Relaxed structures from a DFT study of CoCp(CO)2 adsorbed on TiN(111), with a full layer of O in the places of the next N, and H on one O in three

They can include metastable forms and reference structures, such as a clean host or a free molecule. Learned potentials proposed many of the starting structures, and made any amorphous part.

A slab (C7CoH9N36O26Ti48), relaxed in r2SCAN+rVV10 with the first 48 atoms held:
127
Lattice="10.3475 0 0 -5.1737 8.9612 0 0 0 31" pbc="T T F"
O 1.725 0 5
O 6.898 0 5
O -0.862 1.494 5
O 4.311 1.494 5
O 1.725 2.987 5
O 6.898 2.987 5
O -0.862 4.481 5
O 4.311 4.481 5
O -3.449 5.974 5
O 1.725 5.974 5
O -0.862 7.468 5
O 4.311 7.468 5
Ti 3.449 0 5.95
Ti 8.623 0 5.95
Ti 0.862 1.494 5.95
Ti 6.036 1.494 5.95
Ti -1.725 2.987 5.95
Ti 3.449 2.987 5.95
Ti 0.862 4.481 5.95
Ti 6.036 4.481 5.95
Ti -1.725 5.974 5.95
Ti 3.449 5.974 5.95
Ti -4.311 7.468 5.95
Ti 0.862 7.468 5.95
N 0 0 7.17
N 5.174 0 7.17
N 2.587 1.494 7.17
N 7.761 1.494 7.17
N 0 2.987 7.17
N 5.174 2.987 7.17
N -2.587 4.481 7.17
N 2.587 4.481 7.17
N 0 5.974 7.17
N 5.174 5.974 7.17
N -2.587 7.468 7.17
N 2.587 7.468 7.17
Ti 1.725 0 8.389
Ti 6.898 0 8.389
Ti -0.862 1.494 8.389
Ti 4.311 1.494 8.389
Ti 1.725 2.987 8.389
Ti 6.898 2.987 8.389
Ti -0.862 4.481 8.389
Ti 4.311 4.481 8.389
Ti -3.449 5.974 8.389
Ti 1.725 5.974 8.389
Ti -0.862 7.468 8.389
Ti 4.311 7.468 8.389
N 0.861 1.497 9.617
N 6.035 1.496 9.616
N -1.721 2.986 9.616
N 3.452 2.987 9.615
N 0.858 4.477 9.613
N 6.033 4.477 9.612
N -1.726 5.979 9.615
N 3.446 5.979 9.615
N -4.307 7.47 9.615
N 0.866 7.469 9.617
N -1.726 8.958 9.615
N 3.447 8.957 9.615
Ti 5.174 -0.001 10.844
Ti 2.586 1.492 10.841
Ti 7.761 1.49 10.841
Ti -2.587 4.479 10.833
Ti 2.584 4.479 10.833
Ti -0.002 5.974 10.839
Ti 5.172 5.976 10.832
Ti -5.174 8.96 10.843
Ti 0 2.988 10.857
Ti 5.175 2.988 10.854
Ti -2.586 7.472 10.859
Ti 2.587 7.47 10.859
N -0.859 1.499 12.073
N 4.315 1.5 12.069
N 1.71 2.986 12.069
N 6.886 2.985 12.064
N -0.856 4.469 12.068
N 4.315 4.472 12.059
N -3.444 5.985 12.063
N 1.726 5.983 12.067
N -0.874 7.468 12.073
N 4.299 7.47 12.07
N -3.442 8.949 12.074
N 1.73 8.951 12.077
Ti 3.374 2.989 13.244
Ti 8.54 2.989 13.248
Ti 6.075 4.548 13.24
Ti -1.684 5.905 13.248
Ti 3.49 5.907 13.241
Ti 3.488 0.068 13.263
Ti 8.66 0.07 13.268
Ti 0.902 1.422 13.252
Ti 6.071 1.431 13.254
Ti 0.907 4.552 13.256
Ti 0.781 7.471 13.259
Ti 5.955 7.466 13.254
O 5.171 0.003 14.283
O 2.588 1.495 14.282
O 7.756 1.494 14.285
O 2.587 4.475 14.267
O 7.753 4.475 14.264
O -0.003 5.967 14.272
O 5.171 5.965 14.271
O 5.172 8.956 14.277
O -0.003 2.986 14.383
O 5.17 3.008 14.352
O -2.591 7.454 14.386
O 2.585 7.455 14.384
H -0.011 2.994 15.345
H 5.157 3.17 15.319
H 2.605 7.347 15.342
H -2.61 7.36 15.346
H 3.745 1.597 16.355
H 6.433 1.547 16.518
O 3.145 5.912 16.915
O -3.202 5.777 16.951
C 6.334 4.984 17.138
C 3.902 5.067 17.111
C 4.345 1.92 17.196
C 5.751 1.895 17.282
Co 5.072 3.874 17.502
C 3.848 2.497 18.416
C 6.122 2.449 18.559
H 2.807 2.676 18.639
H 7.134 2.584 18.907
C 4.944 2.78 19.276
H 4.892 3.207 20.264

A slab (C7CoH9N36O26Ti48), relaxed in r2SCAN+rVV10 with the first 48 atoms held:
127
Lattice="10.3475 0 0 -5.1737 8.9612 0 0 0 31" pbc="T T F"
O 1.725 0 5
O 6.898 0 5
O -0.862 1.494 5
O 4.311 1.494 5
O 1.725 2.987 5
O 6.898 2.987 5
O -0.862 4.481 5
O 4.311 4.481 5
O -3.449 5.974 5
O 1.725 5.974 5
O -0.862 7.468 5
O 4.311 7.468 5
Ti 3.449 0 5.95
Ti 8.623 0 5.95
Ti 0.862 1.494 5.95
Ti 6.036 1.494 5.95
Ti -1.725 2.987 5.95
Ti 3.449 2.987 5.95
Ti 0.862 4.481 5.95
Ti 6.036 4.481 5.95
Ti -1.725 5.974 5.95
Ti 3.449 5.974 5.95
Ti -4.311 7.468 5.95
Ti 0.862 7.468 5.95
N 0 0 7.17
N 5.174 0 7.17
N 2.587 1.494 7.17
N 7.761 1.494 7.17
N 0 2.987 7.17
N 5.174 2.987 7.17
N -2.587 4.481 7.17
N 2.587 4.481 7.17
N 0 5.974 7.17
N 5.174 5.974 7.17
N -2.587 7.468 7.17
N 2.587 7.468 7.17
Ti 1.725 0 8.389
Ti 6.898 0 8.389
Ti -0.862 1.494 8.389
Ti 4.311 1.494 8.389
Ti 1.725 2.987 8.389
Ti 6.898 2.987 8.389
Ti -0.862 4.481 8.389
Ti 4.311 4.481 8.389
Ti -3.449 5.974 8.389
Ti 1.725 5.974 8.389
Ti -0.862 7.468 8.389
Ti 4.311 7.468 8.389
N 0.859 1.498 9.615
N 6.034 1.499 9.615
N -1.721 2.988 9.617
N 3.454 2.989 9.615
N 0.861 4.477 9.615
N 6.035 4.478 9.615
N -1.725 5.977 9.616
N 3.448 5.977 9.617
N -4.308 7.467 9.614
N 0.866 7.467 9.616
N -1.727 8.958 9.612
N 3.445 8.958 9.613
Ti 2.586 1.496 10.832
Ti 7.759 1.494 10.839
Ti -2.586 4.479 10.844
Ti 2.587 4.48 10.843
Ti 0 5.971 10.841
Ti 5.173 5.973 10.841
Ti 0 8.96 10.833
Ti 5.171 8.96 10.833
Ti 0 2.99 10.859
Ti 5.175 2.991 10.859
Ti -2.586 7.469 10.854
Ti 2.587 7.468 10.857
N -0.86 1.503 12.067
N 4.317 1.505 12.063
N 1.712 2.989 12.07
N 6.887 2.987 12.073
N -0.857 4.471 12.077
N 4.319 4.469 12.074
N -3.446 5.98 12.069
N 1.728 5.98 12.073
N -0.874 7.466 12.064
N 4.297 7.467 12.069
N 1.731 8.949 12.068
N -3.445 8.952 12.059
Ti 3.488 0.068 13.24
Ti 0.903 1.427 13.241
Ti 6.077 1.424 13.248
Ti 0.78 7.469 13.248
Ti 5.961 7.469 13.244
Ti 8.668 0.071 13.256
Ti 3.369 2.985 13.254
Ti 8.542 2.99 13.259
Ti 6.075 4.549 13.263
Ti 0.899 4.551 13.268
Ti -1.69 5.912 13.254
Ti 3.489 5.903 13.252
O 2.585 1.485 14.271
O 7.758 1.486 14.272
O -2.589 4.484 14.283
O 2.586 4.476 14.277
O -0.004 5.975 14.285
O 5.176 5.975 14.283
O -0.007 8.955 14.264
O 5.174 8.956 14.267
O -0.001 2.974 14.384
O 5.17 2.974 14.386
O -2.59 7.489 14.351
O 2.584 7.467 14.383
H 0.018 2.867 15.343
H 5.151 2.879 15.345
H 2.578 7.475 15.345
H -2.6 7.649 15.319
H 6.384 6.057 16.364
H -1.274 6.041 16.506
O 4.569 1.315 16.944
O 0.569 1.407 16.918
C 3.767 0.513 17.132
C 1.334 0.57 17.113
C -3.361 6.388 17.2
C -1.955 6.379 17.275
Co -2.655 8.35 17.5
C -3.856 6.959 18.424
C -1.581 6.938 18.549
H 5.45 7.125 18.655
H -0.568 7.085 18.89
C -2.757 7.255 19.275
H -2.807 7.681 20.263
